DFT results

At the PET-MAD-S 1.6 (machine-learned potential) level, Au3InGe4 (P-3m1) shows an elastic constant C44 of 7.79 GPa.

According to PBEsol, TiAl (titanium aluminide) (Cmmm) (remark: doubtful: it relaxed to a cell whose proportions differ from the given one's by over 8%) has a volume of 15.8 Å³ per atom.